Computed values

The 121Sb Mössbauer spectrum of Nb5GaSb2 (space group I4/mcm) was studied in r2SCAN, where its Sb Mössbauer isomer shift with respect to InSb equals 2.69 mm/s, its electric quadrupole interaction parameter eQV_zz for antimony equals -6.17 mm/s, its zz component of the Sb electric-field-gradient tensor in its principal axis system equals 14.1 ×10²¹ V/m² and its Sb-site field-gradient asymmetry parameter equals 0.35. The 121Sb Mössbauer spectrum of SrPd2SnSb (space group P4/nmm) was studied in r2SCAN, where its Sb Mössbauer isomer shift with respect to InSb equals 1.31 mm/s, its electric quadrupole interaction parameter eQV_zz for antimony equals -1.88 mm/s, its zz component of the Sb electric-field-gradient tensor in its principal axis system equals 4.30 ×10²¹ V/m² and its Sb-site field-gradient asymmetry parameter equals 0.00. Within r2SCAN, the Mössbauer signal from 121Sb nuclei in In3 Sb1 Ti12 (space group Pmmm) is found to have a Sb Mössbauer isomer shift with respect to InSb of 2.76 mm/s, an electric quadrupole interaction parameter eQV_zz for antimony of -0.61 mm/s, a zz component of the Sb electric-field-gradient tensor in its principal axis system of 1.38 ×10²¹ V/m² and a Sb-site field-gradient asymmetry parameter of 0.35. The Mössbauer signal from 121Sb nuclei in Co1 La1 O6 Pb1 Sb1 (space group Pc) was studied in r2SCAN, where its Sb Mössbauer isomer shift with respect to InSb equals 7.82 mm/s, its electric quadrupole interaction parameter eQV_zz for antimony equals 0.33 mm/s, its zz component of the Sb electric-field-gradient tensor in its principal axis system equals -0.75 ×10²¹ V/m² and its Sb-site field-gradient asymmetry parameter equals 0.65. Within r2SCAN, the Mössbauer signal from 121Sb nuclei in Ga2 La5 Sb1 (space group I4/mcm) is found to have a Sb Mössbauer isomer shift with respect to InSb of 1.47 mm/s, an electric quadrupole interaction parameter eQV_zz for antimony of 1.45 mm/s, a zz component of the Sb electric-field-gradient tensor in its principal axis system of -3.30 ×10²¹ V/m² and a Sb-site field-gradient asymmetry parameter of 0.00. The Mössbauer signal from 121Sb nuclei in Ac2 In1 O7 Sb1 (space group Imma) was studied in r2SCAN, where its Sb Mössbauer isomer shift with respect to InSb equals 7.50 mm/s, its electric quadrupole interaction parameter eQV_zz for antimony equals -5.68 mm/s, its zz component of the Sb electric-field-gradient tensor in its principal axis system equals 13.0 ×10²¹ V/m² and its Sb-site field-gradient asymmetry parameter equals 0.20. The Mössbauer signal from 121Sb nuclei in Ag2 As1 S4 Sb1 (space group Imma) was studied in r2SCAN, where its Sb Mössbauer isomer shift with respect to InSb equals -8.31 mm/s, its electric quadrupole interaction parameter eQV_zz for antimony equals 0.45 mm/s, its zz component of the Sb electric-field-gradient tensor in its principal axis system equals -1.02 ×10²¹ V/m² and its Sb-site field-gradient asymmetry parameter equals 0.21. Within r2SCAN, the Mössbauer signal from 121Sb nuclei in La6 O12 Sb4 Se3 (space group Fd$\bar{3}$m) is found to have a Sb Mössbauer isomer shift with respect to InSb of -3.51 mm/s, an electric quadrupole interaction parameter eQV_zz for antimony of 14.91 mm/s, a zz component of the Sb electric-field-gradient tensor in its principal axis system of -34.0 ×10²¹ V/m² and a Sb-site field-gradient asymmetry parameter of 0.00. Within r2SCAN+rVV10, the Mössbauer signal from 121Sb nuclei in As1 Cd1 Sb1 Sn1 (space group R3m) is found to have a Sb Mössbauer isomer shift with respect to InSb of -0.90 mm/s, an electric quadrupole interaction parameter eQV_zz for antimony of 6.94 mm/s, a zz component of the Sb electric-field-gradient tensor in its principal axis system of -15.8 ×10²¹ V/m² and a Sb-site field-gradient asymmetry parameter of 0.00. The Mössbauer signal from 121Sb nuclei in La6 Rh1 Sb2 (space group P$\bar{6}$2m) was studied in r2SCAN+rVV10, where its Sb Mössbauer isomer shift with respect to InSb equals 1.31 mm/s, its electric quadrupole interaction parameter eQV_zz for antimony equals 0.80 mm/s, its zz component of the Sb electric-field-gradient tensor in its principal axis system equals -1.82 ×10²¹ V/m² and its Sb-site field-gradient asymmetry parameter equals 0.97. Within r2SCAN+rVV10, the Mössbauer signal from 121Sb nuclei in La1 Mg8 Sb6 (space group R$\bar{3}$) is found to have a Sb Mössbauer isomer shift with respect to InSb of 1.26 mm/s, an electric quadrupole interaction parameter eQV_zz for antimony of 3.44 mm/s, a zz component of the Sb electric-field-gradient tensor in its principal axis system of -7.84 ×10²¹ V/m² and a Sb-site field-gradient asymmetry parameter of 0.17. Within r2SCAN, the 121Sb Mössbauer spectrum of Au5Sb (space group P4/mmm) is found to have a Sb Mössbauer isomer shift with respect to InSb of -3.93 mm/s, an electric quadrupole interaction parameter eQV_zz for antimony of 3.25 mm/s, a zz component of the Sb electric-field-gradient tensor in its principal axis system of -7.41 ×10²¹ V/m² and a Sb-site field-gradient asymmetry parameter of 0.00. Within r2SCAN+rVV10, the Mössbauer signal from 121Sb nuclei in Hf1 O6 Sb2 Tl2 (space group C2/m) is found to have a Sb Mössbauer isomer shift with respect to InSb of -0.74 mm/s, an electric quadrupole interaction parameter eQV_zz for antimony of 12.15 mm/s, a zz component of the Sb electric-field-gradient tensor in its principal axis system of -27.7 ×10²¹ V/m² and a Sb-site field-gradient asymmetry parameter of 0.18. The Mössbauer signal from 121Sb nuclei in N1 Pt1 Sb1 Sr2 (space group P4/mmm) was studied in r2SCAN+rVV10, where its Sb Mössbauer isomer shift with respect to InSb equals 0.25 mm/s, its electric quadrupole interaction parameter eQV_zz for antimony equals -14.47 mm/s, its zz component of the Sb electric-field-gradient tensor in its principal axis system equals 33.0 ×10²¹ V/m² and its Sb-site field-gradient asymmetry parameter equals 0.00. Within r2SCAN, the Mössbauer signal from 121Sb nuclei in Pt1 Sb1 Sc2 (space group Amm2) is found to have a Sb Mössbauer isomer shift with respect to InSb of 1.84 mm/s, an electric quadrupole interaction parameter eQV_zz for antimony of 3.64 mm/s, a zz component of the Sb electric-field-gradient tensor in its principal axis system of -8.31 ×10²¹ V/m² and a Sb-site field-gradient asymmetry parameter of 0.64. Within r2SCAN+rVV10, the 121Sb Mössbauer spectrum of Y4SbTe2Se (space group P2/m) is found to have a Sb Mössbauer isomer shift with respect to InSb of 1.74 mm/s, an electric quadrupole interaction parameter eQV_zz for antimony of 0.46 mm/s, a zz component of the Sb electric-field-gradient tensor in its principal axis system of -1.05 ×10²¹ V/m² and a Sb-site field-gradient asymmetry parameter of 0.73.